Simulation summary

| Compound | Symmetry | Case | Theory | Remark | Result |
|---|---|---|---|---|---|
| Mo2GaC MAX phase | P63/mmc | Li substituting for Mo, 1 in 16 | DFT-PBEsol | - | DOS near EF (about ±0.4 eV) 0.532 states/eV per atom |
| Ca3Mg2Ga | Cmmm | - | PET-OMat-S (machine-learned potential) | - | wavenumber of the lowest-lying optical phonon at the Brillouin zone centre (negative if imaginary) 48.79 cm-1 |
| CaTi2O4 | Cmcm | Cr dopant on a Ca site, 1 in 6 | DFT-r2SCAN | doubtful: the cells may be in different spin or electronic states, so their differences needn't come from the stated change | substitution energy E_sub 3.5 eV |
| RbAuS2 | Cmcm | (100) surface, 11.4 Å film | DFT-HSE06 | - | mean NN distance 2.577 angstrom; film thickness measured between the outermost atomic centers 8.448 angstrom; closest atom–atom distance 2.338 angstrom |